Computed values

crystal; symmetry; case; method; remark; result
freestanding Hf0.5Zr0.5O2 membrane with (101) faces and 6 cation layers, derived from the tetragonal P42/nmc polymorph; -; 3.6 × 3.6 × 5.2 Å indexing cell, Hf,Zr alternating planes, bare, 1 Ca_Hf with 1 V_O per 45 Å² cell, dopants in the sub-surface cation layer; r2SCAN+rVV10; "not checked against measurements; the doped film is only metastable"; "average ECN of Ca 7.8; mean Ca bond distance 2.387 Å; average net Bader charge per Ca atom 1.60 e; minimum distance between Ca and the oxygen vacancy 4.02 Å; avg. bond-vector change (far from dopants) 0.03 Å"
alpha-Al2O3; R-3c; Cl_O-Zn_Al, charge +1, spin 1/2, about C1 symmetry, nucleus: O with 3 Al at 1.82 to 1.92 Å, 2.68 Å from the atom with the most spin; DD-PBE0 on HSE06 geometries; -; "¹⁷O isotropic hyperfine coupling constant -4.35 MHz; A_dip(¹⁷O) (A∥ = A_iso + 2A_dip) -4.18 MHz; electric quadrupole interaction constant eQV_zz/h of O-17 3.19 MHz; spin-up minus spin-down electron count in the atom's Voronoi cell 0.021 electrons"
polar Pca2₁ phase of HfO2 with 6.25 cat.% Si and 6.25 cat.% Ti; -; zero external stress, one special quasi-random Hf28Si2Ti2O64 cell, domain-wall-free switching with interchange of the spacer and polar layers; DFT (PBEsol); "the same calculation in r2SCAN+rVV10 missed its lab check; the polar phase is strongly distorted; real films switch at far lower fields"; "homogeneous-switching coercive field from the path's steepest slope, forward 7.1 MV/cm; backward-switching intrinsic Ec, from the steepest gradient of the energy–polarization path 6.1 MV/cm"
monoclinic HfO2; P21/c; S_O-W_Hf, lowest-energy configuration for each charge state; HSE06 hybrid DFT; "the supercell may bias an open shell's anisotropy; not checked against measurements"; "lowest of the three principal elastic dipole components, charge +1, Fermi level pinned to the VBM (positive = lattice dilation) 6.1 eV; intermediate principal component of the defect elastic dipole in charge state +1, Fermi energy at the valence-band maximum, positive for a defect that expands the host 12.0 eV; maximum eigenvalue of the elastic dipole tensor Pij for q = +1 and EF = E_VBM (positive = expansive) 22.2 eV"